How well do first-principles methods describe Na3Li2AlSi2O8 (Cmce)?

Density: calculated: r²SCAN 2.68 g/cm³ | measured: 2.666 g/cm³ (orthorhombic, powder, X-ray density)